First-principles data

Within N12, a slab model of the (11-20) surface of KZnP (about 8 Å thick) is found to have an ionization energy of 3.59 eV.
Neutral Mn_{Cu} in monoclinic SrCuMnSe3 [P21/m] (24-atom cell, from the pure elements) was studied in r²SCAN, where its defect formation energy equals -1.12 eV.
Sc_{Y} in γ-yttrium disilicate [P21/c] (1 in 8) was studied in r2SCAN+D3(BJ) (remark: doubtful: the cell isn't fully relaxed), where its theoretical largest energy gap near the Fermi level equals 5.525 eV and its theoretical energy gap between occupied and unoccupied states equals 5.525 eV.
Within PET-OMAD-S (machine-learned potential), Pd2Au2Cu [C2/m] is found to have a mean atomic volume of 14.9 A^3/atom.
A sheet of GaSe2 [P-1] (2 layers) was studied in HSE06+D3, where its ionization energy equals 5.26 eV.
Within GGA-PBEsol, the (10-10) surface of Y2ZrZn3 [P-3m1] (16.8 Å film) is found to have a density of electronic states g(E) within roughly 0.2 eV on either side of the Fermi level of 1.028 states/eV per atom.
Within HSE12s, Ag_{W} in hexagonal tungsten mononitride [P-6m2] (1 in 18) (remark: doubtful: the cell isn't fully relaxed) is found to have a density of electronic states g(E) within roughly 0.4 eV on either side of the Fermi level of 0.307 states/eV per atom.
Y_{Pd} in MoSi2-type Ti2Pd [I4/mmm] (1 in 9) was studied in r²SCAN, where its a equals 3.165 Å, its c equals 9.782 Å, its ⟨d⟩ from the doped site to its 8 NNs equals 2.857 Å and its relative change in volume per atom equals 2.510 %.
Within GGA-PBEsol, NiAgCu2Al6 [P3m1] is found to have a density of electronic states g(E) within roughly 0.4 eV on either side of the Fermi level of 0.266 states/eV per atom.
Within r2SCAN+SOC, rhombohedral RaWF6 [R-3m] is found to have a theoretical largest energy gap near the Fermi level of 5.460 eV and a theoretical energy gap between occupied and unoccupied states of 0.110 eV.
cubic TiW2Mn [F-43m] was studied in MACE-MPA-0 (machine-learned potential), where its bulk modulus B equals 255 GPa.
Within HSE, the (1 1 0) surface of tetragonal La4YCu5 [P4/mmm] (7.5 Å film) (remark: doubtful: the cells may differ in a second way, such as a distortion that only some of them made, so their differences needn't come from the stated change) is found to have a WF of 2.92 eV.
Within revTPSS, the (1 0 0) surface of orthorhombic Ag2SiSe3 [Cmc21] (6.0 Å film) (remark: doubtful: it includes the strain energy of another functional's geometry) is found to have a surface formation energy of 0.08 J/m^2.
Within r2SCAN+D4, tetragonal Li2AgPSe4 [I-42m] is found to have an absorption edge at α = 10 μm⁻¹ of 2.297 eV, a reflectance (589 nm) of 26.20 %, a refractive index at a wavelength of 589 nm of 3.094, an optical extinction coefficient at a wavelength of 589 nm of 0.096, a refractive index at a wavelength of 193 nm of 2.238 and an optical extinction coefficient at a wavelength of 193 nm of 0.960.
cubic TaMnCo2 [Fm-3m] was studied in r²SCAN, where its density of electronic states g(E) within roughly 0.4 eV on either side of the Fermi level equals 0.433 states/eV per atom, its spin polarisation in the vicinity of the Fermi level equals 75.18 % and its highest spin moment of any atom equals 3.650 Bohr magnetons.
Zr_{Sr} in tetragonal Sr4YSe5 [I4/m] (1 in 16) was studied in r²SCAN, where its density of electronic states g(E) within roughly 0.4 eV on either side of the Fermi level equals 0.238 states/eV per atom.
The (0 0 1) surface of orthorhombic CaMgGe [Pnma] (16.6 Å film) was studied in WC (remark: doubtful: the gap is so narrow that the bands may be crossed or inverted), where its theoretical energy gap equals 0.08 eV.
Within PBEsol+SOC, Co_{Zr} in cubic barium zirconate [Pm-3m] (1 in 8) is found to have a maximum absolute local orbital moment of 0.393 Bohr magnetons.
The (11-20) surface of rhombohedral Ag3Cu [R-3m] (12.7 Å film) was studied in vdW-DF3-opt2, where its WF equals 4.45 eV.
Within LDA, rhombohedral Mo3AsP2 [R32] (remark: doubtful: it includes the strain energy of another functional's geometry) is found to have a MoP–MoAs mixing energy (P-6m2 endmembers as reference) of 17.69 meV atom⁻¹.
The (11-20) surface of Cs5AuAs2 [R-3m] (6.1 Å film) was studied in HSE, where its theoretical energy gap equals 0.32 eV.
Neutral Va_{Co} in orthorhombic TiCo2B4 [Immm] (35-atom cell, from the pure elements) was studied in GGA-PBEsol, where its defect formation energy equals 2.75 eV.
Ta_{Hf} in tetragonal HfSb2 (hafnium diantimonide) [I4/mcm] (1 in 8) was studied in HSE12s, where its density of electronic states g(E) within roughly 0.4 eV on either side of the Fermi level equals 0.296 states/eV per atom.
Within HSE, neutral Va_{Al} in tetragonal Ti2MnPt2PdAl2 [P-4m2] (32-atom cell) is found to have a density of electronic states g(E) within roughly 0.4 eV on either side of the Fermi level of 0.365 states/eV per atom.
Within r²SCAN, the (100) surface of Ni7Ge2Si [I4/mmm] (3.6 Å film) is found to have an average nearest-neighbor distance of 2.273 Å, a slab thickness between the outermost nuclei of 1.930 Å and a closest atom–atom distance of 2.260 Å.
Br_{I} in a sheet of ZrS2I2 (1 in 12) was studied in r2SCAN+D3(BJ), where its E_vac − E_CBM equals 4.58 eV.
The (1 0 1) surface of tetragonal InBi (indium bismuthide) [P4/nmm] (13.8 Å film) was studied in GGA-PBEsol, where its WF equals 4.04 eV.
monoclinic LiCdInSe3 [Cm] was studied in HSE, where its theoretical energy gap equals 2.01 eV.
Within GGA-PBEsol, Co_{Fe} (site 1 of 5) in monoclinic Fe11Si [C2/m] (1 in 33) is found to have a substitution energy E_sub of 0.07 eV.
Cd_{Ag} in cubic PtAg3 [Pm-3m] (1 in 24) was studied in r²SCAN, where its a equals 4.056 Å, its ⟨d⟩ from the doped site to its 12 NNs equals 2.876 Å and its relative change in volume per atom equals 0.313 %.
A neutral Se-on-Sb antisite in beta-KP2SbSe6 [P21] (40-atom cell, from the pure elements) was studied in r²SCAN, where its defect formation energy equals 1.86 eV.
Within GGA-PBEsol, the (1 1 1) surface of cubic Rb2PdF6 [Fm-3m] (14.8 Å film) is found to have an E_vac − E_CBM of 4.60 eV.